Computed values

| Compound | Symmetry | System | Theory | Remark | Substitution energy [eV] |
|---|---|---|---|---|---|
| C15 TaV2 | Fd-3m | point defect Zr_Ta, 1 of 8 replaced | PET-MAD-S 1.6 (machine-learned potential) | - | 0.67 |
| L10 VIr | P4/mmm | point defect Fe_Ir, 1 of 16 replaced | HSE06 | doubtful: the cells may differ in a second way, such as a distortion that only some of them made, so their differences needn't come from the stated change | 1.91 |
| C15 TaCo2 | Fd-3m | point defect Ru_Co, 1 of 16 replaced | MACE-MPA-0 (machine-learned potential) | - | 0.10 |
| Ag6InAl | P4/mmm | Pb substituting for Ag (next to 8 Ag, 2 Al and 2 In), 1 in 24 | r²SCAN+SOC | doubtful: it includes the strain energy of another functional's geometry | 0.88 |
| orthorhombic magnesium selenate | Pnma | point defect Zn_Mg, 1 of 8 replaced | PBEsol | - | 3.13 |
| trigonal Y2Pd6P3 | P31m | point defect Ta_Y, 1 of 6 replaced | PET-OMAD-S (machine-learned potential) | - | 3.44 |
| niobium trisulfide-I | - | point defect Cr_Nb (site 1 of 2), 1 of 8 replaced | LDA | doubtful: it includes the strain energy of another functional's geometry | 2.38 |
| orthorhombic calcium diantimonide | Fddd | point defect Bi_Sb (next to 4 Ca and 8 Sb), 1 of 16 replaced | MACE-MPA-0 (machine-learned potential) | - | 0.09 |
| tetragonal Ca2Ni3GaSi4 | P-4m2 | point defect Sr_Ca, 1 of 8 replaced | r²SCAN+SOC | doubtful: it includes the strain energy of another functional's geometry | 0.47 |
| hexagonal ZrPdAs | P6_3/mmc | point defect Y_Zr (site 1 of 2), 1 of 16 replaced | PBEsol | - | -0.94 |
| tetragonal ZrIr2Pd | P4/mmm | point defect Sc_Zr, 1 of 8 replaced | PBEsol | - | 0.30 |
| Ga7AlN5As3 | P1 | P substituting for N (site 3 of 5), 1 in 10 | PET-OMAD-S (machine-learned potential) | - | 0.36 |
| tetragonal NaMg2AlS4 | I-42m | point defect In_Al, 1 of 8 replaced | N12 | doubtful: it includes the strain energy of another functional's geometry | 1.36 |
| L12 TiPt3 | - | point defect As_Pt, 1 of 24 replaced | r²SCAN | - | 2.68 |
| orthorhombic Au3Ag | Cmmm | point defect Li_Ag, 1 of 8 replaced | r²SCAN | - | -1.04 |
| cubic ordered Mg0.25Zn0.75Se | P-43m | point defect Sb_Se, 1 of 16 replaced | LDA | doubtful: it includes the strain energy of another functional's geometry | 2.76 |
| hexagonal Pb7F12Br2 | P-6 | point defect Bi_Pb (4-fold site), 1 of 14 replaced | LDA | doubtful: the cell's symmetry or starting geometry may have kept it from a lower structure | 2.15 |
| B2 ZrZn | - | point defect Ga_Zn, 1 of 16 replaced | PBEsol | - | -0.52 |
| tetragonal RhIn5 | I4/mcm | point defect Mg_In (10-fold site), 1 of 20 replaced | r²SCAN+rVV10 | - | -0.27 |
| trigonal Zr6VSb2 | P31m | point defect In_Sb, 1 of 6 replaced | HSE06 | - | 1.53 |
| cubic TaFe | Pm-3m | substitutional vanadium on the Ta site, 1 of 16 replaced | PET-OMat-S (machine-learned potential) | - | 0.26 |
| monoclinic Ti5Se8 | C2/m | point defect Br_Se (site 3 of 3), 1 of 16 replaced | r²SCAN+SOC | doubtful: it includes the strain energy of another functional's geometry | 0.28 |
| In3AlAs4 | R-3m | Sn substituting for In (site 2 of 2), 1 in 12 | LDA | doubtful: it includes the strain energy of another functional's geometry | 0.03 |
| tetragonal Nb5Se4 | I4/m | point defect Y_Nb (7-fold site), 1 of 15 replaced | r²SCAN+SOC | doubtful: it includes the strain energy of another functional's geometry | -1.16 |